AlCl3 adsorbed on low-cristobalite SiO2(101) with a surface OCH3 density of 4.9 nm⁻², coverage 0.61 per nm², intact
functional: RPA+rSE@PBEsol//r2SCAN+rVV10
remark: not checked against measurements; counts from the monomer, though the vapour can be largely dimers; at best metastable, as a reacted form is lower in r2SCAN+rVV10
adsorption energy E_ads (negative = exothermic): -1.63 eV